Crystal  Case  Method  Remark  Result
polar orthorhombic (Pca21) ZrO2 with Be on 3.12% of the cation sites and compensating vacancies on 1.56% of the O sites  stress-free, one quasi-random Zr31BeO63 cell  LDA  -  one third of the trace of the static dielectric tensor at fixed strain 27.1; ε$_{a}$ at fixed strain (static, long axis) 22.0; strain-clamped static dielectric constant ε$_{bb}$ 27.3; static relative permittivity ε$_{r}$ along the polar c-axis at constant strain 32.1
tetragonal P42/nmc Hf$_{0.5}$Zr$_{0.5}$O$_{2}$ with Sc substituting 12.5% of the cation sites and charge-compensating vacancies on 3.12% of the O sites  film constrained in plane to the (001) net of the polar phase, biaxially strained by 0%, own lowest-energy orientation, alloy modeled by one Hf$_{14}$Zr$_{14}$Sc$_{4}$O$_{62}$ SQS  LDA  the same calculation in r2SCAN+rVV10 missed its lab check  one third of the trace of the static dielectric tensor at fixed strain 40.7; out-of-plane static dielectric constant (constant strain, c axis in plane) 48.4; smallest eigenvalue of the static ε$_{r}$ tensor at zero strain change 21.2; intermediate principal static dielectric constant (strain-clamped) 48.4; ε$_{max}$^S (static, largest principal value) 52.6
O-deficient, Mg-doped monoclinic HfO$_{2}$ (P21/c), 3.12% of cation sites holding Mg and 1.56% of O sites empty for charge neutrality  film constrained in plane to the (111) net of the polar phase, biaxially strained by +3%, own lowest-energy orientation, alloy modeled by one Hf$_{31}$MgO$_{63}$ SQS  r²SCAN+rVV10  not checked against measurements  one third of the trace of the static dielectric tensor at fixed strain 18.2; clamped out-of-plane static dielectric constant, long axis tilted ~55° and 2-fold axis ~55° from the film normal, the normal lying within the obtuse angle 18.8; orientationally averaged ε$_{∞}$ 4.62; smallest eigenvalue of the static ε$_{r}$ tensor at zero strain change 15.1; intermediate principal static dielectric constant (strain-clamped) 19.1; ε$_{max}$^S (static, largest principal value) 20.5
polar orthorhombic (Pca21) ZrO2 with Gd on 6.25% of the cation sites and Ta on 6.25% of the cation sites  stress-free, one quasi-random Zr28Gd2Ta2O64 cell  HSE06  -  one third of the trace of the static dielectric tensor at fixed strain 25.6; ε$_{a}$ at fixed strain (static, long axis) 21.5; strain-clamped static dielectric constant ε$_{bb}$ 28.0; static relative permittivity ε$_{r}$ along the polar c-axis at constant strain 27.4
HfO$_{2}$ in the polar orthorhombic Pca2_1 structure with V replacing 12.5% of the cations and 3.12% of the cation sites left empty for charge compensation  0 GPa, Hf$_{27}$V$_{4}$O$_{64}$ quasirandom supercell, single configuration  r²SCAN+rVV10  -  one third of the trace of the static dielectric tensor at fixed strain 25.5; ε$_{a}$ at fixed strain (static, long axis) 21.9; strain-clamped static dielectric constant ε$_{bb}$ 26.3; static relative permittivity ε$_{r}$ along the polar c-axis at constant strain 28.4
O-deficient, Ba-doped monoclinic HfO$_{2}$ (P21/c), 3.12% of cation sites holding Ba and 1.56% of O sites empty for charge neutrality  film constrained in plane to the (001) net of the polar phase, biaxially strained by +3%, own lowest-energy orientation, alloy modeled by one Hf$_{31}$BaO$_{63}$ SQS  r2SCAN  not checked against measurements  one third of the trace of the static dielectric tensor at fixed strain 18.6; ε$_{zz}$(0) at fixed strain, z along the film normal, long and twofold axes perpendicular to z 20.0; orientationally averaged ε$_{∞}$ 4.51; smallest eigenvalue of the static ε$_{r}$ tensor at zero strain change 16.0; intermediate principal static dielectric constant (strain-clamped) 19.7; ε$_{max}$^S (static, largest principal value) 20.3
anatase cell of 16 TiO$_{2}$ units with 1 of its titanium atoms replaced by tellurium  stress-free, space group P-4m2, the ideal anatase cell's axes a ≤ b, single domain at 0 K and fixed strain  LDA  the same calculation in r2SCAN+rVV10 missed its lab check; functionals give different space groups; the gap is narrow, which makes responses unsure  mean static dielectric constant ε$_{0}$ 53.3; a-axis static dielectric constant 64.8; static dielectric tensor component ε$_{bb}$ 64.8; c-axis static κ 30.4
La/N co-doped CaTiO$_{3}$ perovskite (1 La replacing Ca and 1 N replacing O per 8 f.u.)  most favorable arrangement found, cell and ions relaxed, space group P1, pseudo-cubic axes with a ≤ b ≤ c, monodomain fixed-strain response at 0 K  LDA  the same calculation in r2SCAN+rVV10 missed its lab check; functionals disagree on how polar it is; the cell is polar, so this may be a frozen ferroelectric's response; r2SCAN+rVV10 overestimates undoped CaTiO3's permittivity  mean static dielectric constant ε$_{0}$ 170; a-axis static dielectric constant 119; static dielectric tensor component ε$_{bb}$ 171; c-axis static κ 221
O-deficient, Ca-doped monoclinic ZrO$_{2}$ (P21/c), 9.38% of cation sites holding Ca and 4.69% of O sites empty for charge neutrality  0 GPa, Zr$_{29}$Ca$_{3}$O$_{61}$ quasirandom supercell, single configuration  PBEsol  -  one third of the trace of the static dielectric tensor at fixed strain 19.9; smallest eigenvalue of the static ε$_{r}$ tensor at zero strain change 17.4; intermediate principal static dielectric constant (strain-clamped) 20.4; ε$_{max}$^S (static, largest principal value) 21.8
monoclinic P21/c Hf$_{0.5}$Zr$_{0.5}$O$_{2}$ with 6.25% Sn substitution on the cation sublattice and 3.12% uncompensated vacancies on the O sublattice  0 GPa, Hf$_{15}$Zr$_{15}$Sn$_{2}$O$_{62}$ quasirandom supercell, single configuration  PBEsol  not checked against measurements  one third of the trace of the static dielectric tensor at fixed strain 21.0; orientationally averaged ε$_{∞}$ 5.37; smallest eigenvalue of the static ε$_{r}$ tensor at zero strain change 17.6; intermediate principal static dielectric constant (strain-clamped) 21.9; ε$_{max}$^S (static, largest principal value) 23.5
tetragonal (P42/nmc) Hf0.5Zr0.5O2 with Zn on 3.12% of the cation sites and compensating vacancies on 1.56% of the O sites  clamped to the polar phase's (001) plane at +2% biaxial strain, in its own lowest orientation, one quasi-random Zr16Hf15ZnO63 cell  PBEsol  the same calculation in r2SCAN+rVV10 missed its lab check; the tetragonal cell is distorted, and is tetragonal only on average; linear only in small fields; functionals disagree widely  one third of the trace of the static dielectric tensor at fixed strain 34.3; out-of-plane static dielectric constant (constant strain, c axis in plane) 32.9; smallest eigenvalue of the static ε$_{r}$ tensor at zero strain change 19.3; intermediate principal static dielectric constant (strain-clamped) 32.4; ε$_{max}$^S (static, largest principal value) 51.2
monoclinic (P21/c) ZrO2 with Sc on 6.25% of the cation sites and Mo on 3.12% of the cation sites  stress-free, one quasi-random Zr29Sc2MoO64 cell  HSE06  -  one third of the trace of the static dielectric tensor at fixed strain 19.9; smallest eigenvalue of the static ε$_{r}$ tensor at zero strain change 16.3; intermediate principal static dielectric constant (strain-clamped) 20.6; ε$_{max}$^S (static, largest principal value) 22.8